DFT results

* tetragonal Sr2RhZn4Ga3 (#115): r2SCAN states at the Fermi level per eV per atom of its element (Sr 4d) 0.38, states at the Fermi level per eV per atom of its element (Rh 4d) 0.77, states at the Fermi level per eV per atom of its element (Zn 3d) 0.014, states at the Fermi level per eV per atom of its element (Ga 4s) 0.044, states at the Fermi level per eV per atom of its element (Ga 4p) 0.54
* tetragonal La2Au3ZnAl4 (#115): r2SCAN electrons per atom (filled shells, La 5d) 2.3, band centre from the Fermi level (filled shells, La 5d) -2.18 eV, electrons per atom (filled shells, La 4f) 0.1, band centre from the Fermi level (filled shells, La 4f) -1.82 eV, electrons per atom (filled shells, Au 5d) 9.5, band centre from the Fermi level (filled shells, Au 5d) -5.42 eV
* orthorhombic MgAuAl (#62): r2SCAN unscreened plasma energy of free electrons 5.80 eV, least unscreened plasma energy over polarisations 5.39 eV, lowest plasmon 8.77 eV, plasmonic quality −ε1/ε2 at 633 nm 0.91, sunlight absorbed by an opaque piece 28 %, daylight through a 10 nm film 27 %
* tetragonal Ba2Ag3AlGe4 (#115): r2SCAN resistivity times mean free path along worst axis 52.1 ×10⁻¹⁶ Ω m²
* monoclinic K4N2Br3 (#15): r2SCAN+rVV10 shifted to the HSE06 gap refractive index at long wavelengths 1.59, electronic permittivity 2.52, refractive index at 589 nm 1.58, birefringence at long wavelengths 0.028, birefringence at 589 nm 0.063, onset of direct absorption at 1 per μm 2.03 eV
* trigonal RbTlSrCl6 (#163): r2SCAN+rVV10 electron mass (in the ab plane) 1.8 m_e, electron mass (along c) 2.5 m_e
* monoclinic Ba2YPaO6 (#12): r2SCAN gap slope with pressure 10.6 meV/GPa, computed gap slope with log volume -1.31 eV, computed least direct gap slope with log volume -1.38 eV, hydrostatic bulk modulus 124 GPa
* orthorhombic WMnRhIr (#47): r2SCAN site moments (W) -0.63 μB, site moments (Mn) 2.99 μB, site moments (Rh) -0.09 μB, site moments (Ir) -0.07 μB